Relaxed structures from a DFT study of CO adsorbed on Si-terminated IrSi(011) (axes b < a < c) precovered with 15.3 Si per nm²

They can include metastable forms and reference structures, such as a clean host or a free molecule. Learned potentials proposed many of the starting structures, and made any amorphous part.

A slab (CIr48OSi72), relaxed in rev-vdW-DF2 with the first 48 atoms held:
122
Lattice="13.176 0 0 -5.5698 11.9409 0 0 0 25" pbc="T T F"
Si 6.923 2.416 6
Si -0.296 2.818 6
Si 2.237 5.401 6
Si 8.194 5.803 6
Si -2.449 8.386 6
Si 3.507 8.788 6
Si 6.04 11.371 6
Si -1.179 11.774 6
Ir 0.398 0.6 6.788
Ir 4.62 2.107 6.788
Ir 8.888 3.585 6.788
Ir -0.066 5.092 6.788
Ir 4.201 6.571 6.788
Ir 8.423 8.078 6.788
Ir -0.485 9.556 6.788
Ir 3.737 11.063 6.788
Ir 6.696 0.194 7.05
Ir 10.963 1.672 7.05
Ir 2.009 3.179 7.05
Ir 6.277 4.657 7.05
Ir -2.677 6.164 7.05
Ir 1.59 7.643 7.05
Ir 5.812 9.15 7.05
Ir -3.096 10.628 7.05
Si 2.703 0.961 7.837
Si 8.66 1.364 7.837
Si 11.193 3.947 7.837
Si 3.973 4.349 7.837
Si 6.506 6.932 7.837
Si -0.713 7.334 7.837
Si 1.82 9.917 7.837
Si 7.777 10.319 7.837
Si 12.434 0.724 8.916
Si 5.215 1.126 8.916
Si 7.747 3.709 8.916
Si 0.528 4.111 8.916
Si 3.061 6.694 8.916
Si 9.018 7.096 8.916
Si -1.625 9.68 8.916
Si 4.331 10.082 8.916
Ir 10.131 0.415 9.704
Ir 1.222 1.894 9.704
Ir 5.444 3.401 9.704
Ir 9.712 4.879 9.704
Ir 0.758 6.386 9.704
Ir 5.025 7.864 9.704
Ir -3.929 9.371 9.704
Ir 0.339 10.849 9.704
Ir -1.37 2.982 9.913
Ir 3.319 0.021 10.01
Ir 7.525 1.508 9.998
Ir 2.819 4.49 9.967
Ir 7.103 5.969 10.041
Ir -1.829 7.477 9.988
Ir 2.438 8.952 9.969
Ir 6.645 10.453 9.959
Si 3.467 2.324 10.706
Si 9.519 2.666 10.664
Si 7.292 8.265 10.732
Si 0.184 8.598 10.709
Si 2.611 11.227 10.747
Si -4.555 11.619 10.72
Si -1.148 5.228 10.778
Si 4.809 5.624 10.758
Si 0.155 2.069 11.814
Si 8.524 4.967 11.815
Si 1.359 5.489 11.847
Si 3.935 8.007 11.833
Si -3.349 8.331 11.826
Si -0.803 10.985 11.818
Si 5.17 11.327 11.791
Si 6.027 2.481 11.854
Ir 11.008 1.681 12.448
Ir -2.701 6.128 12.566
Ir -3.101 10.626 12.573
Ir 6.683 0.222 12.667
Ir 4.054 1.246 12.726
Ir 1.655 7.751 12.715
Ir -1.074 8.697 12.738
Ir 5.861 9.202 12.673
Ir 8.316 2.685 12.761
Ir 2.008 3.302 12.817
Ir 3.658 5.786 12.832
Ir 7.868 7.182 12.808
Ir 7.469 11.71 12.836
Ir 6.269 4.71 12.879
Ir 3.242 10.247 12.856
Ir -0.597 4.353 13.037
Si 9.131 0.536 13.545
Si 8.212 9.483 13.623
Si 0.876 9.96 13.569
Si 1.835 0.913 13.686
Si 4.34 3.507 13.652
Si 10.36 3.695 13.653
Si -0.358 6.634 13.657
Si 5.586 6.974 13.676
Si 12.088 1.243 14.638
Si 7.887 4.164 14.729
Si 0.512 3.074 14.803
Si 9.621 5.888 14.825
Si 1.922 6.793 14.964
Si 5.029 9.185 14.952
Si -2.807 10.428 14.998
Si 6.441 0.369 15.088
Si 2.426 4.438 15.083
Si 2.681 9.006 15.079
Si 4.402 1.472 15.226
Si -0.94 9.004 15.249
Si 6.71 10.835 15.235
Si 7.989 7.487 15.333
Si 8.215 1.862 15.375
Si 5.838 5.001 15.393
Si -1.341 4.989 15.496
Si 10.427 2.479 15.829
Si 2.377 0.604 15.999
Si -0.165 6.921 16.161
Si 5.81 7.211 16.228
Si 8.515 9.584 16.179
Si 0.918 10.197 16.163
Si 4.247 3.573 16.306
C 11.2 3.779 17.003
O -1.867 4.03 18.171

A slab (CIr48OSi72), relaxed in rev-vdW-DF2 with the first 48 atoms held:
122
Lattice="13.176 0 0 -5.5698 11.9409 0 0 0 25" pbc="T T F"
Si 6.923 2.416 6
Si -0.296 2.818 6
Si 2.237 5.401 6
Si 8.194 5.803 6
Si -2.449 8.386 6
Si 3.507 8.788 6
Si 6.04 11.371 6
Si -1.179 11.774 6
Ir 0.398 0.6 6.788
Ir 4.62 2.107 6.788
Ir 8.888 3.585 6.788
Ir -0.066 5.092 6.788
Ir 4.201 6.571 6.788
Ir 8.423 8.078 6.788
Ir -0.485 9.556 6.788
Ir 3.737 11.063 6.788
Ir 6.696 0.194 7.05
Ir 10.963 1.672 7.05
Ir 2.009 3.179 7.05
Ir 6.277 4.657 7.05
Ir -2.677 6.164 7.05
Ir 1.59 7.643 7.05
Ir 5.812 9.15 7.05
Ir -3.096 10.628 7.05
Si 2.703 0.961 7.837
Si 8.66 1.364 7.837
Si 11.193 3.947 7.837
Si 3.973 4.349 7.837
Si 6.506 6.932 7.837
Si -0.713 7.334 7.837
Si 1.82 9.917 7.837
Si 7.777 10.319 7.837
Si 12.434 0.724 8.916
Si 5.215 1.126 8.916
Si 7.747 3.709 8.916
Si 0.528 4.111 8.916
Si 3.061 6.694 8.916
Si 9.018 7.096 8.916
Si -1.625 9.68 8.916
Si 4.331 10.082 8.916
Ir 10.131 0.415 9.704
Ir 1.222 1.894 9.704
Ir 5.444 3.401 9.704
Ir 9.712 4.879 9.704
Ir 0.758 6.386 9.704
Ir 5.025 7.864 9.704
Ir -3.929 9.371 9.704
Ir 0.339 10.849 9.704
Ir 3.321 0.022 10.002
Ir 7.531 1.514 10.001
Ir -1.382 2.979 9.963
Ir 2.842 4.518 9.957
Ir 7.117 5.973 10.026
Ir -1.825 7.484 10.01
Ir 2.432 8.948 9.983
Ir 6.638 10.466 9.978
Si 3.502 2.315 10.688
Si 9.536 2.631 10.677
Si 4.84 5.629 10.721
Si 7.278 8.276 10.729
Si 0.188 8.6 10.744
Si 2.614 11.234 10.741
Si -4.551 11.62 10.689
Si -1.146 5.239 10.77
Si 0.057 2.024 11.805
Si 8.531 4.983 11.792
Si 3.883 7.981 11.838
Si -3.352 8.346 11.825
Si -0.815 11 11.828
Si 5.133 11.389 11.835
Si 6.007 2.474 11.863
Si 1.338 5.524 11.865
Ir 1.98 3.209 12.546
Ir -2.661 6.145 12.604
Ir -3.127 10.646 12.57
Ir 6.663 0.26 12.669
Ir 8.315 2.668 12.739
Ir 5.787 9.156 12.676
Ir 4.023 1.245 12.785
Ir 11.041 1.73 12.752
Ir 6.28 4.697 12.836
Ir 3.612 5.711 12.776
Ir 7.862 7.175 12.785
Ir 1.627 7.761 12.786
Ir -1.098 8.712 12.762
Ir 7.401 11.618 12.765
Ir 3.197 10.258 12.862
Ir -0.534 4.358 13.073
Si 10.293 3.876 13.415
Si 1.724 0.991 13.534
Si 9.09 0.521 13.583
Si 4.286 3.537 13.618
Si 5.56 6.907 13.642
Si 8.186 9.447 13.585
Si 0.837 10.011 13.585
Si -0.36 6.658 13.721
Si 1.167 3.856 14.685
Si 8.009 4.076 14.738
Si 12.413 0.873 14.824
Si 9.667 5.856 14.881
Si -2.848 10.37 14.942
Si 4.965 9.023 14.97
Si 6.358 0.593 15.062
Si 2.912 5.26 15.167
Si 1.788 7.238 15.233
Si 2.668 9.349 15.204
C 1.017 1.323 15.34
Si 4.257 1.598 15.264
Si 5.974 4.911 15.344
Si 7.973 7.412 15.3
Si -0.951 9.067 15.287
Si 6.651 10.561 15.272
Si 8.374 1.822 15.443
Si 10.85 2.563 15.432
Si -1.373 4.867 15.506
O 1.15 2.648 15.848
Si 2.455 0.366 16.21
Si -0.33 6.953 16.213
Si 5.807 7.093 16.239
Si 8.538 9.475 16.183
Si 0.797 10.446 16.18
Si 4.266 3.725 16.339

A slab (CIr48OSi72), relaxed in rev-vdW-DF2 with the first 48 atoms held:
122
Lattice="13.176 0 0 -5.5698 11.9409 0 0 0 25" pbc="T T F"
Si 6.923 2.416 6
Si -0.296 2.818 6
Si 2.237 5.401 6
Si 8.194 5.803 6
Si -2.449 8.386 6
Si 3.507 8.788 6
Si 6.04 11.371 6
Si -1.179 11.774 6
Ir 0.398 0.6 6.788
Ir 4.62 2.107 6.788
Ir 8.888 3.585 6.788
Ir -0.066 5.092 6.788
Ir 4.201 6.571 6.788
Ir 8.423 8.078 6.788
Ir -0.485 9.556 6.788
Ir 3.737 11.063 6.788
Ir 6.696 0.194 7.05
Ir 10.963 1.672 7.05
Ir 2.009 3.179 7.05
Ir 6.277 4.657 7.05
Ir -2.677 6.164 7.05
Ir 1.59 7.643 7.05
Ir 5.812 9.15 7.05
Ir -3.096 10.628 7.05
Si 2.703 0.961 7.837
Si 8.66 1.364 7.837
Si 11.193 3.947 7.837
Si 3.973 4.349 7.837
Si 6.506 6.932 7.837
Si -0.713 7.334 7.837
Si 1.82 9.917 7.837
Si 7.777 10.319 7.837
Si 12.434 0.724 8.916
Si 5.215 1.126 8.916
Si 7.747 3.709 8.916
Si 0.528 4.111 8.916
Si 3.061 6.694 8.916
Si 9.018 7.096 8.916
Si -1.625 9.68 8.916
Si 4.331 10.082 8.916
Ir 10.131 0.415 9.704
Ir 1.222 1.894 9.704
Ir 5.444 3.401 9.704
Ir 9.712 4.879 9.704
Ir 0.758 6.386 9.704
Ir 5.025 7.864 9.704
Ir -3.929 9.371 9.704
Ir 0.339 10.849 9.704
Ir -1.366 2.988 9.925
Ir 3.321 0.023 10.014
Ir 7.53 1.51 10.007
Ir 2.819 4.489 9.965
Ir 7.099 5.969 10.033
Ir -1.825 7.486 9.992
Ir 2.436 8.948 9.974
Ir 6.645 10.455 9.955
Si 3.469 2.325 10.716
Si 9.523 2.658 10.653
Si 7.289 8.269 10.725
Si 0.19 8.595 10.725
Si -4.556 11.621 10.722
Si -1.141 5.24 10.75
Si 4.807 5.621 10.757
Si 2.615 11.224 10.758
Si 0.164 2.069 11.82
Si 8.512 4.985 11.797
Si 3.931 8.004 11.838
Si -3.35 8.359 11.824
Si -0.793 10.986 11.828
Si 5.17 11.336 11.792
Si 6.041 2.477 11.858
Si 1.364 5.49 11.858
Ir 11.017 1.681 12.474
Ir -2.684 6.155 12.54
Ir -3.096 10.637 12.577
Ir 6.705 0.228 12.685
Ir 4.066 1.241 12.736
Ir 5.866 9.208 12.67
Ir 8.347 2.675 12.767
Ir 2.023 3.297 12.826
Ir 3.675 5.78 12.832
Ir 7.869 7.186 12.796
Ir 1.657 7.738 12.759
Ir -1.072 8.695 12.75
Ir 7.473 11.719 12.843
Ir 6.292 4.698 12.897
Ir 3.246 10.236 12.863
Ir -0.598 4.331 12.989
Si 10.312 3.853 13.405
Si 9.153 0.519 13.574
Si 8.214 9.489 13.617
Si 0.87 9.966 13.582
Si 1.839 0.925 13.692
Si 4.354 3.501 13.655
Si -0.398 6.604 13.676
Si 5.596 6.968 13.674
Si 12.081 1.249 14.632
Si 0.5 3.107 14.833
Si 7.913 4.128 14.753
Si 9.651 5.843 14.821
Si 5.014 9.176 14.938
Si 1.873 6.764 15.008
Si -2.801 10.414 14.999
Si 6.492 0.399 15.114
Si 2.443 4.436 15.075
Si 2.662 8.969 15.071
Si 4.434 1.475 15.233
Si 6.697 10.825 15.221
Si 8.005 7.465 15.308
Si -0.948 8.97 15.273
Si 8.357 1.846 15.411
Si 5.862 4.993 15.402
Si -1.442 4.736 15.528
Si 2.408 0.596 15.993
Si 10.595 2.566 16.012
Si -0.257 6.805 16.141
Si 0.914 10.19 16.146
Si 5.829 7.206 16.222
Si 8.509 9.569 16.165
Si 4.258 3.575 16.311
C 10.827 1.887 17.695
O 11.039 1.547 18.781

A slab (CIr48OSi72), relaxed in rev-vdW-DF2 with the first 48 atoms held:
122
Lattice="13.176 0 0 -5.5698 11.9409 0 0 0 25" pbc="T T F"
Si 6.923 2.416 6
Si -0.296 2.818 6
Si 2.237 5.401 6
Si 8.194 5.803 6
Si -2.449 8.386 6
Si 3.507 8.788 6
Si 6.04 11.371 6
Si -1.179 11.774 6
Ir 0.398 0.6 6.788
Ir 4.62 2.107 6.788
Ir 8.888 3.585 6.788
Ir -0.066 5.092 6.788
Ir 4.201 6.571 6.788
Ir 8.423 8.078 6.788
Ir -0.485 9.556 6.788
Ir 3.737 11.063 6.788
Ir 6.696 0.194 7.05
Ir 10.963 1.672 7.05
Ir 2.009 3.179 7.05
Ir 6.277 4.657 7.05
Ir -2.677 6.164 7.05
Ir 1.59 7.643 7.05
Ir 5.812 9.15 7.05
Ir -3.096 10.628 7.05
Si 2.703 0.961 7.837
Si 8.66 1.364 7.837
Si 11.193 3.947 7.837
Si 3.973 4.349 7.837
Si 6.506 6.932 7.837
Si -0.713 7.334 7.837
Si 1.82 9.917 7.837
Si 7.777 10.319 7.837
Si 12.434 0.724 8.916
Si 5.215 1.126 8.916
Si 7.747 3.709 8.916
Si 0.528 4.111 8.916
Si 3.061 6.694 8.916
Si 9.018 7.096 8.916
Si -1.625 9.68 8.916
Si 4.331 10.082 8.916
Ir 10.131 0.415 9.704
Ir 1.222 1.894 9.704
Ir 5.444 3.401 9.704
Ir 9.712 4.879 9.704
Ir 0.758 6.386 9.704
Ir 5.025 7.864 9.704
Ir -3.929 9.371 9.704
Ir 0.339 10.849 9.704
Ir -1.38 2.979 9.913
Ir 2.843 4.522 9.928
Ir 3.317 0.015 10.007
Ir 7.525 1.511 9.99
Ir 7.11 5.972 10.034
Ir -1.825 7.478 10.008
Ir 2.432 8.944 9.984
Ir 6.642 10.453 9.983
Si 3.502 2.32 10.667
Si 9.516 2.662 10.653
Si 4.821 5.632 10.74
Si 7.283 8.266 10.744
Si 0.185 8.592 10.745
Si 2.601 11.232 10.736
Si -4.548 11.613 10.708
Si -1.137 5.21 10.809
Si 0.07 2.049 11.783
Si 8.537 4.972 11.806
Si 3.897 7.996 11.849
Si -3.351 8.348 11.836
Si -0.83 10.989 11.828
Si 5.121 11.302 11.794
Si 6.001 2.471 11.855
Si 1.344 5.535 11.867
Ir 10.988 1.678 12.457
Ir 2.008 3.253 12.471
Ir -2.66 6.111 12.595
Ir -3.133 10.663 12.64
Ir 6.666 0.246 12.654
Ir 8.293 2.676 12.725
Ir 5.825 9.185 12.738
Ir 4.018 1.242 12.751
Ir 6.265 4.71 12.845
Ir 3.622 5.75 12.817
Ir 7.872 7.178 12.806
Ir 1.622 7.761 12.817
Ir -1.113 8.704 12.77
Ir 3.194 10.245 12.84
Ir 7.397 11.694 12.776
Ir -0.527 4.332 13.153
Si 1.711 1.008 13.529
Si 10.35 3.74 13.531
Si 9.094 0.529 13.57
Si 4.286 3.541 13.571
Si 8.193 9.473 13.594
Si 0.815 10.006 13.573
Si -0.382 6.64 13.731
Si 5.567 6.925 13.68
Si 11.781 0.996 14.729
Si 1.123 3.482 14.701
Si 7.942 4.139 14.693
Si 9.588 5.891 14.825
Si 6.468 10.62 15.025
Si 6.421 0.514 15.058
Si 4.913 8.939 15.053
Si 2.604 9.185 15.111
Si -2.917 10.527 15.06
Si 4.424 1.661 15.197
Si 2.793 5.003 15.164
Si 1.744 7.058 15.223
C 1.202 1.659 15.313
Si 8.005 7.526 15.337
Si -1.042 9.092 15.271
Si 8.306 1.884 15.399
Si 5.933 4.962 15.375
Si -1.48 4.889 15.533
O -0.064 1.265 15.774
Si 10.557 2.76 15.803
Si 2.608 0.709 16.203
Si -0.396 6.953 16.219
Si 8.357 9.67 16.153
Si 0.807 10.353 16.164
Si 5.879 7.122 16.296
Si 4.306 3.721 16.413

A slab (CIr48OSi72), relaxed in rev-vdW-DF2 with the first 48 atoms held:
122
Lattice="13.176 0 0 -5.5698 11.9409 0 0 0 25" pbc="T T F"
Si 6.923 2.416 6
Si -0.296 2.818 6
Si 2.237 5.401 6
Si 8.194 5.803 6
Si -2.449 8.386 6
Si 3.507 8.788 6
Si 6.04 11.371 6
Si -1.179 11.774 6
Ir 0.398 0.6 6.788
Ir 4.62 2.107 6.788
Ir 8.888 3.585 6.788
Ir -0.066 5.092 6.788
Ir 4.201 6.571 6.788
Ir 8.423 8.078 6.788
Ir -0.485 9.556 6.788
Ir 3.737 11.063 6.788
Ir 6.696 0.194 7.05
Ir 10.963 1.672 7.05
Ir 2.009 3.179 7.05
Ir 6.277 4.657 7.05
Ir -2.677 6.164 7.05
Ir 1.59 7.643 7.05
Ir 5.812 9.15 7.05
Ir -3.096 10.628 7.05
Si 2.703 0.961 7.837
Si 8.66 1.364 7.837
Si 11.193 3.947 7.837
Si 3.973 4.349 7.837
Si 6.506 6.932 7.837
Si -0.713 7.334 7.837
Si 1.82 9.917 7.837
Si 7.777 10.319 7.837
Si 12.434 0.724 8.916
Si 5.215 1.126 8.916
Si 7.747 3.709 8.916
Si 0.528 4.111 8.916
Si 3.061 6.694 8.916
Si 9.018 7.096 8.916
Si -1.625 9.68 8.916
Si 4.331 10.082 8.916
Ir 10.131 0.415 9.704
Ir 1.222 1.894 9.704
Ir 5.444 3.401 9.704
Ir 9.712 4.879 9.704
Ir 0.758 6.386 9.704
Ir 5.025 7.864 9.704
Ir -3.929 9.371 9.704
Ir 0.339 10.849 9.704
Ir 6.645 10.461 9.944
Ir 3.308 0.01 10.018
Ir 7.531 1.504 9.993
Ir -1.359 2.99 9.96
Ir 2.823 4.493 10.012
Ir 7.123 5.962 10.017
Ir -1.836 7.506 10.013
Ir 2.427 8.939 9.975
Si -1.199 5.296 10.645
Si 3.471 2.307 10.71
Si 9.523 2.654 10.685
Si 4.859 5.614 10.706
Si 7.301 8.267 10.704
Si 0.183 8.603 10.74
Si 2.616 11.219 10.748
Si -4.566 11.601 10.758
Si 0.163 1.992 11.821
Si 6.051 2.435 11.84
Si 8.549 4.956 11.829
Si 1.34 5.441 11.837
Si 3.872 7.964 11.821
Si -0.828 10.939 11.829
Si 5.148 11.348 11.805
Si -3.359 8.341 11.858
Ir 10.977 1.663 12.54
Ir 6.683 0.196 12.641
Ir -2.702 6.127 12.65
Ir 5.827 9.172 12.586
Ir -3.119 10.62 12.618
Ir 4.035 1.204 12.729
Ir -0.61 4.174 12.669
Ir 3.645 5.715 12.722
Ir 8.346 2.68 12.786
Ir 6.277 4.664 12.848
Ir 7.835 7.171 12.768
Ir 1.616 7.682 12.76
Ir -1.083 8.649 12.782
Ir 3.215 10.203 12.864
Ir 7.457 11.73 12.886
Ir 2.012 3.265 12.961
Si -0.439 6.429 13.545
Si 9.104 0.507 13.574
Si 4.403 3.43 13.613
Si 10.403 3.827 13.609
Si 5.551 6.924 13.63
Si 8.164 9.465 13.604
Si 0.84 9.941 13.578
Si 1.832 0.877 13.793
Si 0.251 3.056 14.617
Si 7.861 4.054 14.746
Si 11.817 1.275 14.777
Si 4.938 9.193 14.835
Si 2.69 4.673 14.875
Si 9.486 5.835 14.905
Si 6.447 0.405 15.078
Si 1.822 6.826 15.052
Si 2.603 9.015 15.098
Si -2.898 10.397 15.052
Si 4.356 1.425 15.225
Si 6.633 10.811 15.173
Si 7.862 7.456 15.303
Si -1.056 8.952 15.279
Si 5.824 4.947 15.39
Si 8.349 1.751 15.473
O 0.341 4.087 16.023
Si -0.348 6.726 15.959
Si 2.365 0.554 16.108
Si 10.71 4.243 16.113
Si 0.814 10.197 16.128
C -0.736 4.923 16.198
Si 5.67 7.183 16.152
Si 8.388 9.546 16.168
Si 4.184 3.562 16.292
Si 10.401 1.935 16.726

A slab (Ir48Si72), relaxed in rev-vdW-DF2 with the first 48 atoms held:
120
Lattice="13.176 0 0 -5.5698 11.9409 0 0 0 25" pbc="T T F"
Si 6.923 2.416 6
Si -0.296 2.818 6
Si 2.237 5.401 6
Si 8.194 5.803 6
Si -2.449 8.386 6
Si 3.507 8.788 6
Si 6.04 11.371 6
Si -1.179 11.774 6
Ir 0.398 0.6 6.788
Ir 4.62 2.107 6.788
Ir 8.888 3.585 6.788
Ir -0.066 5.092 6.788
Ir 4.201 6.571 6.788
Ir 8.423 8.078 6.788
Ir -0.485 9.556 6.788
Ir 3.737 11.063 6.788
Ir 6.696 0.194 7.05
Ir 10.963 1.672 7.05
Ir 2.009 3.179 7.05
Ir 6.277 4.657 7.05
Ir -2.677 6.164 7.05
Ir 1.59 7.643 7.05
Ir 5.812 9.15 7.05
Ir -3.096 10.628 7.05
Si 2.703 0.961 7.837
Si 8.66 1.364 7.837
Si 11.193 3.947 7.837
Si 3.973 4.349 7.837
Si 6.506 6.932 7.837
Si -0.713 7.334 7.837
Si 1.82 9.917 7.837
Si 7.777 10.319 7.837
Si 12.434 0.724 8.916
Si 5.215 1.126 8.916
Si 7.747 3.709 8.916
Si 0.528 4.111 8.916
Si 3.061 6.694 8.916
Si 9.018 7.096 8.916
Si -1.625 9.68 8.916
Si 4.331 10.082 8.916
Ir 10.131 0.415 9.704
Ir 1.222 1.894 9.704
Ir 5.444 3.401 9.704
Ir 9.712 4.879 9.704
Ir 0.758 6.386 9.704
Ir 5.025 7.864 9.704
Ir -3.929 9.371 9.704
Ir 0.339 10.849 9.704
Ir -1.365 2.993 9.914
Ir 3.323 0.026 10.013
Ir 7.526 1.504 10.001
Ir 2.821 4.488 9.96
Ir 7.104 5.972 10.038
Ir -1.829 7.48 10
Ir 2.433 8.952 9.968
Ir 6.649 10.458 9.955
Si 9.516 2.668 10.646
Si 3.469 2.324 10.716
Si 7.305 8.263 10.725
Si 0.185 8.6 10.725
Si -4.552 11.62 10.722
Si -1.153 5.238 10.763
Si 4.806 5.623 10.761
Si 2.614 11.22 10.772
Si 0.165 2.083 11.811
Si 8.531 4.979 11.812
Si 1.377 5.509 11.848
Si 3.918 8.012 11.827
Si -3.343 8.34 11.839
Si -0.792 10.997 11.832
Si 5.168 11.332 11.79
Si 6.02 2.478 11.855
Ir 11.019 1.691 12.401
Ir -2.686 6.129 12.603
Ir 5.869 9.197 12.619
Ir -3.101 10.636 12.572
Ir 6.705 0.235 12.702
Ir 8.305 2.683 12.73
Ir 1.658 7.768 12.747
Ir 4.06 1.252 12.751
Ir 2.022 3.317 12.806
Ir 3.663 5.8 12.839
Ir 7.875 7.191 12.818
Ir -1.074 8.704 12.757
Ir 7.467 11.725 12.845
Ir 6.269 4.718 12.874
Ir 3.265 10.257 12.903
Ir -0.585 4.354 13.024
Si 10.335 3.73 13.537
Si 9.161 0.565 13.572
Si 8.202 9.501 13.619
Si 0.871 9.979 13.593
Si 1.822 0.938 13.692
Si 4.347 3.521 13.656
Si -0.364 6.63 13.674
Si 5.589 6.991 13.668
Si 12.05 1.292 14.608
Si 7.879 4.143 14.725
Si 0.532 3.083 14.804
Si 9.546 5.895 14.825
Si 4.994 9.252 14.876
Si 1.912 6.781 14.983
Si -2.812 10.416 14.994
Si 6.518 0.434 15.129
Si 2.433 4.444 15.079
Si 2.648 8.999 15.105
Si 4.456 1.498 15.235
Si 6.682 10.885 15.225
Si -0.954 8.988 15.274
Si 8.379 1.893 15.418
Si 5.843 5.024 15.392
Si 7.943 7.52 15.352
Si -1.449 4.94 15.481
Si 10.616 2.803 15.847
Si 2.435 0.602 15.984
Si -0.189 6.866 16.17
Si 5.747 7.251 16.201
Si 8.481 9.625 16.171
Si 0.896 10.222 16.165
Si 4.254 3.596 16.309
